DFT results

gaseous BMe2(PH3), name: dimethyl(phosphine)boron by ωB97M-V//ωB97X-D3(BJ) -> H(1s) character of the attached electron's orbital at the anion's equilibrium geometry 73 %, B(2p) character of the attached electron's orbital at the anion's equilibrium geometry 7 %, P(3p) character of the attached electron's orbital at the anion's equilibrium geometry 7 %, B(2s) character of the attached electron's orbital at the anion's equilibrium geometry 4 %, portion of the geometry-optimised anion's extra-electron orbital falling outside the shells occupied in the free atoms 6 %, RMS orbital radius of the additional electron in the relaxed negative ion 1.9 angstrom
gaseous GaMe3(AsH3), name: (arsine)trimethylgallium by ωB97M-V//ωB97X-D3(BJ) (remark: the ion is at best metastable) -> H(1s) character of the attached electron's orbital at the anion's equilibrium geometry 40 %, As(4p) character of the attached electron's orbital at the anion's equilibrium geometry 25 %, Ga(4p) character of the attached electron's orbital at the anion's equilibrium geometry 12 %, C(2p) character of the attached electron's orbital at the anion's equilibrium geometry 5 %, portion of the geometry-optimised anion's extra-electron orbital falling outside the shells occupied in the free atoms 11 %, RMS orbital radius of the additional electron in the relaxed negative ion 2.5 angstrom